First-principles data

DFT-r2SCAN predicts that one added water molecule (whole or as two hydroxyls) in amorphous In-Ga-Zn oxide (In:Ga:Zn = 4:1:1) (mean over sites beside voids, Fermi level at the conduction band minimum, against water vapour) (remark: a learned potential made the glass; not checked against measurements, and a related check on crystals missed; without dispersion) has a formation energy (charge 0, as two hydroxyls) of -1.40 eV and a formation energy (charge 0, as a whole molecule) of -0.80 eV.
transition-state theory with Eckart tunneling on PBE0-D3(BJ)//ωB97X-D3(BJ) predicts that the gas-phase reaction WCl5 + Si(NH2)(OSiH3)3 → W(NH2)Cl4 + SiCl(OSiH3)3 (second reactant: a molecular model of an amino group on oxide; surface modeled: silicon oxynitride) (remark: not checked against measurements; overstated, as the saddle lies below the reactants; strong spin-orbit coupling is left out) has a log10 of the high-pressure-limit rate constant (cm³ molecule⁻¹ s⁻¹) at 100 °C of -16.7, a log10 of the high-pressure-limit rate constant (cm³ molecule⁻¹ s⁻¹) at 200 °C of -16.7, a log10 of the high-pressure-limit rate constant (cm³ molecule⁻¹ s⁻¹) at 300 °C of -16.7 and a log10 of the high-pressure-limit rate constant (cm³ molecule⁻¹ s⁻¹) at 400 °C of -16.7.
rev-vdW-DF2 gives SiH adsorbed on Si-terminated tetragonal MoSi2(112) (1.24 nm² cell) (remark: the surface itself rearranges) a surface work function at 13.7 adsorbates/nm² of 4.43 eV and an average Bader charge per adsorbate at a coverage of 13.7 nm⁻² of -0.02 e.
dielectric-dependent range-separated hybrid r2SCAN gives Ba on Mo's site in free-standing monolayer 2H-MoS2 (remark: such values missed their lab check) a (1-/2-) thermodynamic transition level above the valence band edge of 2.56 eV, a (1-/2-) thermodynamic transition level below the conduction band edge of 0.19 eV and a vacuum-aligned ε(-1/-2) of -4.10 eV.
optB88-vdW//rev-vdW-DF2 predicts that the Al(CH3)3I* + Cu* -> Al(CH3)2I* + Cu(CH3)* step on the Al-terminated θ-CuAl2(001) slab (remark: the same calculation in rev-vdW-DF2 missed its lab check; the surface itself rearranges; only an estimate, as no saddle converged) has an Ea relative to separately adsorbed reactants of 0.97 eV.
rev-vdW-DF2 gives the CH2C(C)O/Pt(111) adsorption system a shortest adsorbate-to-substrate C–Pt bond distance of 2.00 Å, a largest C-C bond length inside the adsorbate of 1.54 Å, a C-H bond length of the adsorbed species of 1.10 Å and a C-O bond length of the adsorbed species of 1.21 Å.
DFT-r2SCAN gives oxygen vacancy near the interface of (0001)-oriented Al0.25Ga0.75N with Al2O3 (2.7 Å into the amorphous Al2O3 from interface 1, the Ga face, (0001), of Al0.25Ga0.75N against Al2O3, at a site bonded to 4 Al, Fermi level at the VBM of Al0.25Ga0.75N, against O2 molecules) (remark: one site in one model; not checked against measurements) a defect formation energy E_f for q = +1 of 3.81 eV.
r2SCAN-D4//ωB97X-D3(BJ) gives the gas-phase dissociative ionization e⁻ + MoCl2(NCMe) → MoCl(NCMe)⁺ + Cl + 2 e⁻ (NCMe: acetonitrile) (remark: not checked against measurements) a thermochemical reaction threshold ΔE(0 K) of 11.23 eV.
DFT-HSE06 gives the Au_Si defect in beta-trisilicon tetranitride (net spin 0 μB at charge -1 and 1 μB at charge -2, in a metastable form at charge -1) a (1-/2-) thermodynamic transition level above the valence band edge of 2.14 eV and a (1-/2-) thermodynamic transition level below the conduction band edge of 3.62 eV.
r2SCAN+rVV10 predicts that ytterbium substituted for lithium at the 180° domain wall on the (11-20) plane of LiNbO3 (space group R3c) (the Y wall, charge +2, defect at (0.25, 0.25, 0.25) of the non-polar parent's rhombohedral cell, one defect per 82 Å² of wall) (remark: not checked against measurements; uncorrected for its images' field, which can attract the wall) has an Ea for the wall step through the defect, easier direction of 0.188 eV, an energy barrier for the domain wall to step through the defect in the harder direction of 0.195 eV, an overall energy barrier for the domain wall to pass the defect, easier direction of 0.272 eV and a highest overall energy barrier for domain-wall motion past the defect in the harder direction of 0.289 eV.
rev-vdW-DF2 gives the Al-terminated Al3Ti(110) surface with one Al atom at 1.1 Å depth replaced by Ni a vertical position of Ni above the clean surface's outermost atoms of -1.24 Å, an off-center displacement of Ni of 0.13 Å, a shortest Ni–Al distance of 2.66 Å, a shortest Ni–Ti distance of 2.78 Å, a QTAIM charge of Ni of -1.05 e and a largest shift in a host atom's position of 0.19 Å.
DFT-r2SCAN predicts that an In atom (bonded to 6 O at 2.10 to 2.30 Å) in amorphous In-Ga-Zn oxide (In:Ga:Zn = 3:2:1) (defect-free, quenched sample 2) (remark: such values missed their lab check, which had only other elements; a learned potential made the glass) has a C_Q(¹¹⁵In) of 251 MHz and an electric-field-gradient (EFG) asymmetry η of 0.72.
HISS gives V_Si near the interface of 4H-SiC with SiO2 on both polar c-plane faces (3.2 Å into the 4H-SiC from interface 1, the Si face, (0001), of 4H-SiC against SiO2, at a site bonded to 4 C, Fermi level at the VBM of 4H-SiC, against Si) (remark: one site in one model; not checked against measurements) a defect formation energy E_f for q = -1 of 9.83 eV, a defect formation energy E_f for q = -2 of 12.45 eV, a defect formation energy E_f for q = -3 of 15.57 eV and a defect formation energy E_f for q = -4 of 19.29 eV.
rev-vdW-DF2//r2SCAN+rVV10 gives tricarbonyl(trimethylenemethane)ruthenium adsorbed on a full inhibitor layer of (dimethylamino)trimethylsilane (bound by SiMe3(NMe2) + H* → SiC3H9* + C2H7N; 3.4 per nm²), less one molecule per cell, on amorphous InGaZnO4 surface with an OH density of 6.9 nm⁻² (1.16 nm² cell) (remark: not checked against measurements; one patch of a glass that a learned potential made; the slab has a lower form) an adsorption energy for molecular (undissociated) adsorption, negative if favorable of -0.48 eV.
r2SCAN+rVV10 with PBEsol's Born charges and ε∞ predicts that a perovskite superlattice with SrTiO3 and CaHfO3 layered parallel to the (110) plane (1 and 1 cation planes in turn, stress-free, space group Ccc2, pseudocubic axes a ≤ b, single domain at 0 K and fixed strain) (remark: this method missed its lab check; the cell is polar, so this may be a frozen ferroelectric's response; omits the quantum motion that keeps real SrTiO3 non-polar) has a cross-plane relative permittivity εr between applied fields of ±1 MV/cm of 41.7, an electric-field-induced polarisation along the stacking direction at 1 MV/cm of 3.60 μC/cm² and an energy stored per unit volume at 1 MV/cm along the layer normal of 1.80 J/cm³.
BEEF-vdW on rev-vdW-DF2 geometries predicts that an ordered monolayer of the amine C4H11N (R-NH2 → RNH2*, R = butyl) on pristine m-WO3(001) (remark: this kind of calculation missed its lab check) has a most favorable packing density by energy per molecule (1.84 or 3.69) of 3.69 molecules/nm².